- amorphous InGaZnO4 (cooled at 270 K/ps), O atom (bonded to 1 In, 1 Ga and 2 Zn; to 2 In, 1 Ga and 1 Zn without the defect; 3.87 Å from the defect) at interstitial H (charge +1; as a hydroxyl; nearest metals Zn at 2.4 Å, Zn at 2.5 Å, Zn at 2.6 Å, Ga at 2.6 Å and In at 2.6 Å): LAK on r2SCAN geometries (remark: such values missed their lab check; a learned potential made the glass; the sign means little, as η is near 1) quadrupole coupling C_Q of ¹⁷O -2.50 MHz